Simulation summary

AlGa2PAs2 in C2/m was studied in r²SCAN, where its V/N equals 18 Å³ per atom. Within PET-OMAD-S+D3(BJ) (machine-learned potential), HfWO4 in C2/m is found to have a V/N of 13 Å³ per atom.